## cobalt palladium selenide CoPd₁₅Se₃₂ (space group P1̄)
r²SCAN results
density: 6.94 g/cm³
energy above competing phases: 17 meV/atom
cohesive energy: 3.37 eV/atom

## Y4IrSi3 (space group Pmm2)
r²SCAN results
density: 5.99 g/cm³
energy above competing phases: 43 meV/atom
cohesive energy: 5.60 eV/atom
states at Fermi level: 0.61 per eV per atom

## CuAs2O6 (space group C2/m)
r²SCAN results
density: 5.75 g/cm³
energy above competing phases: -11 meV/atom
cohesive energy: 4.12 eV/atom

## Be₁₅Ge₁₆SbP₃₂ (space group P4̄)
r²SCAN results
density: 3.50 g/cm³
energy above competing phases: 54 meV/atom
cohesive energy: 3.86 eV/atom
states at Fermi level: 0.09 per eV per atom